Computed values

| compound | system | functional | remark | result |
|---|---|---|---|---|
| a-InGaZnO4 model prepared by cooling at 270 K/ps | O atom (bonded to 2 Ga and 1 Zn; 2.52 Å from the defect) at interstitial H (charge -1; as H on metal; nearest metals Ga at 1.8 Å, Zn at 1.8 Å, Zn at 2.0 Å, Ga at 2.7 Å and In at 3.5 Å) | HSE06 on r²SCAN geometries | such values missed their lab check; a learned potential made the glass; usually not the lowest form at this charge | oxygen-17 quadrupolar coupling C_Q 4.35 MHz |
| GaN (space group P6_3mc) doped with 9.2×10²⁰ cm⁻³ of Te replacing 2.08% of the N atoms | neutral dopants in a periodic supercell, undoped r2SCAN lattice parameters, without SOC | LAK on r²SCAN geometries | the same calculation in HSE06 missed its lab check | Drude effective mass in the c direction of the dopant-free host with the same number of electrons in rigid bands 0.390 m0; optical effective mass normal to c of the undoped host at the same electron density in the rigid-band approximation 0.437 m0 |
| reaction cyclo[CCCHCHCH]* → CCHCHCHC* on Sc/Si-terminated ScSi(010) (axes c < a < b) | - | rev-vdW-DF2 | this method missed its lab check | energy barrier for the surface reaction from the adsorbed initial state 1.00 eV |
| B- and P-doped silica glass with B:P:Si = 3:2:14 (simulated as Si28B6P4O75) | one CH4 molecule, most stable site in a single supercell, center 2.91 Å from the nearest unperturbed host atom, shortest guest–host distance d(H–O) = 2.40 Å | PBE0-D3(BJ) on r²SCAN+rVV10 geometries | not checked against measurements; the glass is a bond-switching model | solution energy E_sol (gas-phase reference, negative = bound) -0.29 eV |